Simulation summary

diamond cubic Si (Fd-3m), interstitial Zn, charge +1, spin 1/2, about Td symmetry, nucleus: Si with 4 Si at 2.35 to 2.36 Å, 9.73 Å from the atom with the most spin, mean of 12 alike | HSE06 (remark: probably depends on the cell's size) | spin density integrated over the atom's Voronoi cell 0.004 electrons | local p-channel spin population (PAW-sphere projection) 0.001 electrons